Calculated properties

Calculations on Mg randomly substituted for Ir in Ir (Fm-3m) (defect-to-lattice-site ratio 12.0:100, frozen ions, orientationally averaged) with PBEsol + Kubo-Greenwood (remark: spin-orbit coupling, which is left out, would probably raise it) yield a residual electrical resistivity of 53.5 μΩ·cm and a ρ$_{res}$/c (c = defect concentration) of 4.5 μΩ cm per % of sites. Calculations on Mo randomly substituted for Zr in ZrN (Fm-3m) (Zr-site fraction 24%, overall site fraction 12.0/100, no phonons, direction-averaged) with LDA + Kubo-Greenwood on PBEsol geometries yield a residual electrical resistivity of 197 μΩ·cm and a ρ$_{res}$/c (c = defect concentration) of 16 μΩ cm per % of sites. With LDA + Kubo-Greenwood on PBEsol geometries, we obtain for Pd randomly substituted for Ti in TiSi$_2$ (Fddd) (Ti-site fraction 9%, overall site fraction 2.9/100, no phonons, direction-averaged) a residual electrical resistivity of 122 μΩ·cm and a ρ$_{res}$/c (c = defect concentration) of 43 μΩ cm per % of sites. Calculations on Ir randomly substituted for Al in Al (Fm-3m) (defect-to-lattice-site ratio 12.0:100, frozen ions, orientationally averaged) with LDA + Kubo-Greenwood on PBEsol geometries yield a residual electrical resistivity of 55.0 μΩ·cm and a ρ$_{res}$/c (c = defect concentration) of 4.6 μΩ cm per % of sites. Calculations on amorphous Ti$_{36}$Si$_{54}$C$_{10}$ (a-Ti$_{36}$Si$_{54}$C$_{10}$) (melt-and-quench structure, atoms held fixed) with PBEsol + Kubo-Greenwood (remark: the same calculation in r2SCAN missed its lab check on glasses; glasses richer in Si come out far too low; some light atoms bonded to each other; a learned potential made the glass) yield a ρ$_0$ of 182 μΩ·cm. With PBEsol + Kubo-Greenwood, we obtain for amorphous Mo$_{45}$Si$_{30}$N$_{25}$ (a-Mo$_{45}$Si$_{30}$N$_{25}$) (melt-and-quench structure, atoms held fixed) (remark: the same calculation in r2SCAN missed its lab check on glasses; quenched so fast that a real film may be bonded otherwise; a learned potential made the glass) a ρ$_0$ of 230 μΩ·cm. Calculations on Cl randomly substituted for Si in NiSi$_2$ (Fm-3m) (Si-site fraction 4%, overall site fraction 2.9/100, no phonons, direction-averaged) with PBEsol + Kubo-Greenwood (remark: many defects may have changed form on relaxing) yield a residual electrical resistivity of 60.8 μΩ·cm and a ρ$_{res}$/c (c = defect concentration) of 21 μΩ cm per % of sites. Calculations on B atoms dispersed at random in the lattice interstices of Al$_3$Sc (Pm-3m) (defect-to-lattice-site ratio 5.8:100, frozen ions, orientationally averaged) with r2SCAN + Kubo-Greenwood on PBEsol geometries (remark: not checked against measurements) yield a residual electrical resistivity of 49.3 μΩ·cm and a ρ$_{res}$/c (c = defect concentration) of 8.5 μΩ cm per % of sites. With r2SCAN + Kubo-Greenwood on PBEsol geometries, we obtain for Sb randomly substituted for W in W (Im-3m) (defect-to-lattice-site ratio 12.0:100, frozen ions, orientationally averaged) (remark: spin-orbit coupling, which is left out, would probably raise it) a residual electrical resistivity of 118 μΩ·cm and a ρ$_{res}$/c (c = defect concentration) of 9.8 μΩ cm per % of sites. Calculations on S randomly substituted for Ru in Ru (P6$_3$/mmc) (defect-to-lattice-site ratio 12.0:100, frozen ions, orientationally averaged) with LDA + Kubo-Greenwood on PBEsol geometries (remark: many defects may have changed form on relaxing) yield a residual electrical resistivity of 73.0 μΩ·cm and a ρ$_{res}$/c (c = defect concentration) of 6.1 μΩ cm per % of sites. Calculations on W randomly substituted for Ni in NiSi (Pnma) (Ni-site fraction 24%, overall site fraction 12.0/100, no phonons, direction-averaged) with LDA + Kubo-Greenwood on PBEsol geometries (remark: a cell changed shape, which a film might not allow) yield a residual electrical resistivity of 199 μΩ·cm and a ρ$_{res}$/c (c = defect concentration) of 17 μΩ cm per % of sites. Calculations on amorphous Ti$_{54}$Si$_{36}$C$_{10}$ (a-Ti$_{54}$Si$_{36}$C$_{10}$) (melt-and-quench structure, atoms held fixed) with PBEsol + Kubo-Greenwood (remark: the same calculation in r2SCAN missed its lab check on glasses; some light atoms bonded to each other; a learned potential made the glass) yield a ρ$_0$ of 203 μΩ·cm. Calculations on site-exchange disorder in MoSi$_2$ (I4/mmm) (LRO parameter S = 0.90 (S = 1 ordered, S = 0 random), ferromagnetic starting moments, static lattice, direction-averaged, two-current model with spin channels in parallel) with r2SCAN + Kubo-Greenwood on PBEsol geometries (remark: not checked against measurements; spin mixing could raise it; the true value may be far higher, owing to localization; the host has few or slow carriers, so it may be off severalfold; this functional tends to overestimate metals' moments; relaxed without spin) yield a residual electrical resistivity of 478 μΩ·cm. Calculations on Cl randomly substituted for Mo in Mo (Im-3m) (defect-to-lattice-site ratio 3.0:100, frozen ions, orientationally averaged) with PBEsol + Kubo-Greenwood yield a residual electrical resistivity of 27.7 μΩ·cm and a ρ$_{res}$/c (c = defect concentration) of 9.2 μΩ cm per % of sites. Calculations on amorphous Ti$_{60}$W$_{15}$N$_{25}$ (a-Ti$_{60}$W$_{15}$N$_{25}$) (melt-and-quench structure, atoms held fixed) with PBEsol + Kubo-Greenwood (remark: the same calculation in r2SCAN missed its lab check on glasses; a learned potential made the glass) yield a ρ$_0$ of 184 μΩ·cm.